Calculated properties

| Crystal | Method | Result |
|---|---|---|
| MoH(EtCp) adsorbed on Mo(110) | rev-vdW-DF2 | shortest bond from adsorbate Mo to surface Mo 2.41 Å; shortest bond from adsorbate C to surface Mo 2.14 Å; shortest bond from adsorbate H to surface Mo 1.88 Å; longest C-C bond length within the adsorbate 1.52 Å; Mo-C bond length within the adsorbate 2.46 Å; Mo-H bond length within the adsorbate 1.89 Å |
| Mo2N(001) slab (β phase, Mo/N termination) with MoOBr4 adsorbed | rev-vdW-DF2 | shortest bond from adsorbate Mo to surface Mo 2.88 Å; shortest bond from adsorbate Br to surface Mo 2.57 Å; shortest bond from adsorbate O to surface Mo 2.00 Å; longest Mo-Br bond length within the adsorbate 2.77 Å; Mo-O bond length within the adsorbate 1.82 Å |